Calculated properties

We ran HISS on Hg4MgS4Te in Imm2 and found that its calculated E_g (direct) is 0.724 eV and its hole effective mass (harmonic mean over directions) is 0.257 mₑ.